{"formula": "bare (100)-oriented copper surface", "case": "ordered monolayer of the carboxylic acid C13H23F3O2 (R-COOH → RCOO* + ½ H2, R = 12,12,12-trifluorododecyl), molecular coverage 3.94 nm⁻², 1 per periodic cell", "xc": "optB88-vdW on rev-vdW-DF2 geometries", "remark": "not checked against measurements", "monolayer formation energy per molecule from the uncoated substrate and the vapor (negative values favorable) [eV]": -2.45}
{"formula": "bare W(110)", "case": "ordered monolayer of the phosphonic acid C6H2F5O3P (R-PO(OH)2 → RPO3H* + ½ H2, R = pentafluorophenyl), 2.83 molecules per nm², 1 per cell", "xc": "optB88-vdW on rev-vdW-DF2 geometries", "remark": "not checked against measurements", "monolayer formation energy per molecule from the uncoated substrate and the vapor (negative values favorable) [eV]": -3.06}
{"formula": "4H-SiC(0001), with one OH on each top Si atom", "case": "ordered monolayer of the aminosilane C15H35NSi (O-H* + R-SiMe2(NMe2) → O-SiMe2R* + HNMe2, R = undecyl), 2.04 molecules per nm², 1 per cell", "xc": "r2SCAN+rVV10 on rev-vdW-DF2 geometries", "remark": "not checked against measurements; on the hexagonally stacked one of this polytype's two terraces", "monolayer formation energy per molecule from the uncoated substrate and the vapor (negative values favorable) [eV]": -1.05}
{"formula": "clean β-Mo₂N(001) slab", "case": "ordered monolayer of the amine C4H11N (R-NH2 → RNH2*, R = butyl), molecular coverage 3.69 nm⁻², 2 per periodic cell", "xc": "BEEF-vdW on rev-vdW-DF2 geometries", "remark": "not checked against measurements; r2SCAN+rVV10's magnetism here may be an artefact; the uncoated surface has a lower, rebuilt form", "monolayer formation energy per molecule from the uncoated substrate and the vapor (negative values favorable) [eV]": -1.04}
{"formula": "bare SnO₂(110) in the rutile structure", "case": "ordered monolayer of the sulfonic acid C8H18O3S (R-SO3H → RSO3* + H*, R = octyl, H* on a surface anion), molecular coverage 2.33 nm⁻², 1 per periodic cell", "xc": "BEEF-vdW on rev-vdW-DF2 geometries", "remark": "not checked against measurements; sensitive to the slab's thickness", "monolayer formation energy per molecule from the uncoated substrate and the vapor (negative values favorable) [eV]": -3.08}
{"formula": "bare wurtzite ZnO(10-10)", "case": "ordered monolayer of the thiol C11H25NS (R-SH → RS* + H*, R = 11-aminoundecyl, H* on a surface anion), molecular coverage 2.98 nm⁻², 1 per periodic cell", "xc": "BEEF-vdW on rev-vdW-DF2 geometries", "remark": "not checked against measurements", "monolayer formation energy per molecule from the uncoated substrate and the vapor (negative values favorable) [eV]": -2.40}
{"formula": "bare RuO2(110)", "case": "ordered monolayer of the carboxylic acid C5H10O2 (R-COOH → RCOO* + H*, R = butyl, H* on a surface anion), 2.55 molecules per nm², 1 per cell", "xc": "optB88-vdW on rev-vdW-DF2 geometries", "remark": "not checked against measurements; r2SCAN+rVV10's magnetism here may be an artefact; without spin, though the layer may be magnetic", "monolayer formation energy per molecule from the uncoated substrate and the vapor (negative values favorable) [eV]": -3.31}
{"formula": "bare (0001)-oriented cobalt surface", "case": "ordered monolayer of the carboxylic acid C13H23F3O2 (R-COOH → RCOO* + ½ H2, R = 12,12,12-trifluorododecyl), molecular coverage 3.81 nm⁻², 1 per periodic cell", "xc": "BEEF-vdW on rev-vdW-DF2 geometries", "remark": "not checked against measurements", "monolayer formation energy per molecule from the uncoated substrate and the vapor (negative values favorable) [eV]": -1.53, "WF of the uncoated surface [eV]": 5.14}
{"formula": "bare (111)-oriented silver surface", "case": "ordered monolayer of the carboxylic acid C7H5F9O2 (R-COOH → RCOO* + ½ H2, R = 1H,1H,2H,2H-perfluorohexyl), molecular coverage 2.78 nm⁻², 1 per periodic cell", "xc": "BEEF-vdW on rev-vdW-DF2 geometries", "remark": "not checked against measurements", "monolayer formation energy per molecule from the uncoated substrate and the vapor (negative values favorable) [eV]": -0.55, "WF of the uncoated surface [eV]": 4.65}
{"formula": "bare Au(111)", "case": "ordered monolayer of the carboxylic acid C13H23F3O2 (R-COOH → RCOO* + ½ H2, R = 12,12,12-trifluorododecyl), 3.92 molecules per nm², 2 per cell", "xc": "rev-vdW-DF2", "remark": "not checked against measurements; without the herringbone reconstruction", "monolayer formation energy per molecule from the uncoated substrate and the vapor (negative values favorable) [eV]": -0.65, "area-normalized reaction energy with respect to the uncoated substrate and the vapor (negative values favorable) [eV/nm²]": -2.6, "WF of the uncoated surface [eV]": 5.49}
{"formula": "α-quartz SiO2(10-10) with 7.6 vicinal silanols per nm²", "case": "ordered monolayer of the silanetriol C12H28O3Si (O-H* + R-Si(OH)3 → O-Si(OH)2R* + H2O, R = dodecyl), molecular coverage 3.82 nm⁻², 1 per periodic cell", "xc": "BEEF-vdW on rev-vdW-DF2 geometries", "remark": "not checked against measurements; the silanes aren't cross-linked", "monolayer formation energy per molecule from the uncoated substrate and the vapor (negative values favorable) [eV]": -1.09}
{"formula": "bare tetragonal SrTiO3(001), TiO2-ended", "case": "ordered monolayer of the amine C4H11N (R-NH2 → RNH2*, R = butyl), molecular coverage 4.95 nm⁻², 3 per periodic cell", "xc": "BEEF-vdW on rev-vdW-DF2 geometries", "remark": "not checked against measurements", "monolayer formation energy per molecule from the uncoated substrate and the vapor (negative values favorable) [eV]": -1.00}
{"formula": "bare (110)-oriented tantalum surface", "case": "ordered monolayer of the alcohol C12H26O (R-OH → RO* + ½ H2, R = dodecyl), molecular coverage 3.72 nm⁻², 2 per periodic cell", "xc": "optB88-vdW on rev-vdW-DF2 geometries", "remark": "not checked against measurements", "monolayer formation energy per molecule from the uncoated substrate and the vapor (negative values favorable) [eV]": -3.58}
{"formula": "hydroxyl-terminated α-Al₂O₃(0001) (bridging OH, 15.3 nm⁻²)", "case": "ordered monolayer of the aminosilane C15H36N2Si (O-H* + R-SiMe2(NMe2) → O-SiMe2R* + HNMe2, R = 11-aminoundecyl), molecular coverage 2.56 nm⁻², 2 per periodic cell", "xc": "BEEF-vdW on rev-vdW-DF2 geometries", "remark": "not checked against measurements", "monolayer formation energy per molecule from the uncoated substrate and the vapor (negative values favorable) [eV]": -0.66}
{"formula": "bare Pt(111)", "case": "ordered monolayer of the thiol C6H5F9S (R-SH → RS* + ½ H2, R = 1H,1H,2H,2H-perfluorohexyl), 3.75 molecules per nm², 1 per cell", "xc": "rev-vdW-DF2", "remark": "not checked against measurements", "monolayer formation energy per molecule from the uncoated substrate and the vapor (negative values favorable) [eV]": -1.99, "area-normalized reaction energy with respect to the uncoated substrate and the vapor (negative values favorable) [eV/nm²]": -7.5, "WF of the uncoated surface [eV]": 5.97}
{"formula": "unfunctionalized RuAl(110)", "case": "ordered monolayer of the phosphonic acid C8H19O3P (R-PO(OH)2 → RPO3H* + ½ H2, R = octyl), molecular coverage 3.99 nm⁻², 1 per periodic cell", "xc": "BEEF-vdW on rev-vdW-DF2 geometries", "remark": "not checked against measurements; r2SCAN+rVV10's magnetism here may be an artefact", "monolayer formation energy per molecule from the uncoated substrate and the vapor (negative values favorable) [eV]": -1.88, "WF of the uncoated surface [eV]": 4.90}
{"formula": "bare (111)-oriented nickel surface", "case": "ordered monolayer of the phosphonic acid C11H25O3P (R-PO(OH)2 → RPO3H* + ½ H2, R = undecyl), molecular coverage 3.85 nm⁻², 1 per periodic cell", "xc": "rev-vdW-DF2", "remark": "not checked against measurements", "monolayer formation energy per molecule from the uncoated substrate and the vapor (negative values favorable) [eV]": -2.19, "area-normalized reaction energy with respect to the uncoated substrate and the vapor (negative values favorable) [eV/nm²]": -8.4, "WF of the uncoated surface [eV]": 5.37}
{"formula": "bare TiO₂(110) in the rutile structure", "case": "ordered monolayer of C6H6O (R-OH → RO* + H*, R = phenyl, H* on a surface anion), molecular coverage 3.49 nm⁻², 2 per periodic cell", "xc": "BEEF-vdW on rev-vdW-DF2 geometries", "remark": "not checked against measurements; sensitive to the slab's thickness", "monolayer formation energy per molecule from the uncoated substrate and the vapor (negative values favorable) [eV]": -1.01}
{"formula": "bare (111)-oriented iridium surface", "case": "ordered monolayer of the carboxylic acid C3H6O2 (R-COOH → RCOO* + ½ H2, R = ethyl), molecular coverage 4.49 nm⁻², 2 per periodic cell", "xc": "optB88-vdW on rev-vdW-DF2 geometries", "remark": "not checked against measurements; a thicker slab probably binds a little more strongly", "monolayer formation energy per molecule from the uncoated substrate and the vapor (negative values favorable) [eV]": -1.11}
{"formula": "unfunctionalized AlN(10-10)", "case": "ordered monolayer of the alcohol C18H38O (R-OH → RO* + H*, R = octadecyl, H* on a surface anion), molecular coverage 3.24 nm⁻², 1 per periodic cell", "xc": "r2SCAN+rVV10 on rev-vdW-DF2 geometries", "remark": "not checked against measurements", "monolayer formation energy per molecule from the uncoated substrate and the vapor (negative values favorable) [eV]": -4.72}
{"formula": "unfunctionalized TiC(100)", "case": "ordered monolayer of the thiol C12H26S (R-SH → RS* + ½ H2, R = dodecyl), molecular coverage 3.57 nm⁻², 1 per periodic cell", "xc": "optB88-vdW on rev-vdW-DF2 geometries", "remark": "not checked against measurements", "monolayer formation energy per molecule from the uncoated substrate and the vapor (negative values favorable) [eV]": -2.22}
{"formula": "bare (111)-oriented palladium surface", "case": "ordered monolayer of the carboxylic acid C7H6O2 (R-COOH → RCOO* + ½ H2, R = phenyl), molecular coverage 5.09 nm⁻², 2 per periodic cell", "xc": "BEEF-vdW on rev-vdW-DF2 geometries", "remark": "not checked against measurements; r2SCAN+rVV10's magnetism here may be an artefact; without spin, though the layer may be magnetic", "monolayer formation energy per molecule from the uncoated substrate and the vapor (negative values favorable) [eV]": -0.15}
{"formula": "bare Al(111)", "case": "ordered monolayer of the sulfonic acid C8H18O3S (R-SO3H → RSO3* + ½ H2, R = octyl), 4.15 molecules per nm², 2 per cell", "xc": "r2SCAN+rVV10 on rev-vdW-DF2 geometries", "remark": "not checked against measurements; a thicker slab binds a little more weakly", "monolayer formation energy per molecule from the uncoated substrate and the vapor (negative values favorable) [eV]": -2.75}
{"formula": "bare (111)-oriented rhodium surface", "case": "ordered monolayer of the phosphonic acid C18H39O3P (R-PO(OH)2 → RPO3H* + ½ H2, R = octadecyl), molecular coverage 4.6 nm⁻², 2 per periodic cell", "xc": "rev-vdW-DF2", "remark": "not checked against measurements", "monolayer formation energy per molecule from the uncoated substrate and the vapor (negative values favorable) [eV]": -2.93, "area-normalized reaction energy with respect to the uncoated substrate and the vapor (negative values favorable) [eV/nm²]": -13.5, "WF of the uncoated surface [eV]": 5.46}